Q: What does LDA give for Ti6GaSb in Pm-3?
A: The formation energy per atom is -0.4 eV per atom.